DFT results

Task: estimate the DFT (PBEsol) result for tetragonal BeCd$_4$S$_5$ [I$\bar{4}$] (at 2 GPa) (remark: without LO-TO splitting).
Answer: highest Γ-point phonon frequency 527 1/cm

Q: What does N12 give for orthorhombic Ni$_5$Sn [Cmmm] (remark: doubtful)?
A: The volume per atom is 11.7 Å³/atom.

Q: What does DFT (r2SCAN) give for MgGe2O5 [Cmcm] (remark: doubtful)?
A: The hole effective mass m$_h$* harmonically averaged over directions is 2.156 m_0.

Task: estimate the hybrid DFT (HSE06) result for monoclinic Pb$_2$HgSeS$_2$ [C2/c].
Answer: calculated direct gap E$_g$,dir 1.699 eV and hole effective mass m$_h$* harmonically averaged over directions 0.393 m_0

Q: What does r2SCAN+D3(BJ) give for cubic FrCsTiCl$_6$ [F$\bar{4}$3m]?
A: The orientationally averaged electronic relative permittivity ε$_r$,∞ is 3.110, the mean long-wavelength refractive index is 1.764 and the optical anisotropy Δn (n$_e$ − n$_o$) is 0.000.

Task: estimate the PET-OMat-S (machine-learned potential) result for In4BAs3Sb2 [Cm].
Answer: bulk elastic modulus 50 GPa

Measurements on unstrained MnGaGe (Cu2Sb type, P4/nmm) find an ordered moment of 1.66 μB (for Mn, M(I) site).
Q: What does DFT (PBEsol) give for tetragonal MnGaGe [P4/nmm] (shear strain of +0.75% between the [110] and [001] directions)?
A: The N(E) within ~0.2 eV of E$_F$ is 0.644 states/eV per atom, the spin polarization near the Fermi level is -55.06 %, the max. atomic spin moment m$_s$ is 1.771 μB, the energy difference ΔE with respect to the unstrained lattice is 0.208 meV atom⁻¹ and the shear stress is 0.615 GPa.

Task: estimate the r2SCAN+D3(BJ)+SOC result for orthorhombic Sr$_2$Bi$_2$O$_7$ [Imma] (-1.6% uniaxial strain parallel to [001]).
Answer: energy difference ΔE with respect to the unstrained lattice 2.023 meV atom⁻¹ and applied uniaxial stress (σ > 0 for tension) -2.713 GPa

Task: estimate the MS-B86bl result for L12 PtPd$_3$ [Pm$\bar{3}$m] (-3% equibiaxial strain in (001)).
Answer: volume per atom 14.5 Å³/atom

Q: What does HSE06+D3(BJ) give for trigonal TaPt$_2$S$_3$Se$_3$ [P3m1] (-1.6% uniaxial strain parallel to [1$\bar{1}$00])?
A: The volume per atom is 18.9 Å³/atom.

Q: What does DFT (r2SCAN) give for Mg2Hg2SSeTe2 [Cmm2, #35]?
A: The ρ is 5.633 g/cm3, the ⟨d$_{NN}$⟩ is 2.611 Å, the length of lattice vector a is 8.870 Å, the cell length b is 8.878 Å, the cell length c is 6.109 Å and the average of the 4 shortest interatomic distances from the Mg site is 2.659 Å.

Q: What does hybrid DFT (HSE06) give for hexagonal WTiC$_2$ [P$\bar{6}$]?
A: The calculated VBM–CBM gap is 0.00 eV.